Computed values

- bare W(110) plus 14.2 O/nm², one impact of a neutral 15 eV Ar atom, incident along the normal, aimed at a point 0.1 Å from the middle of the widest gap between the top atoms, on a line that passes 1.47 Å from O 1.2 Å above the top and 1.59 Å from O 1.2 Å above the top, slab at 0 K, depths below the host's highest atom, negative above it: r2SCAN molecular dynamics (remark: one trajectory, not a mean) slab kinetic energy at 235.3 fs 2.35 eV
- (0001) surface of β-Si3N4 bearing 6.0 Si-H and 6.0 NH per nm², one impact of a neutral 25 eV Ar atom, projectile launched perpendicular to the surface, aimed to miss hydrogen at height 0.6 Å by 0.10 Å and nitrogen at depth 0.2 Å by 0.53 Å, 0 K substrate, negative depths lie above the highest host atom: r2SCAN molecular dynamics (remark: one trajectory, not a mean) slab kinetic energy at 42.2 fs 6.67 eV, slab kinetic energy at 63.5 fs 6.47 eV, slab kinetic energy at 101.6 fs 6.97 eV, slab kinetic energy at 130.4 fs 7.88 eV, slab kinetic energy at 143.7 fs 7.65 eV, slab kinetic energy at 170.3 fs 6.22 eV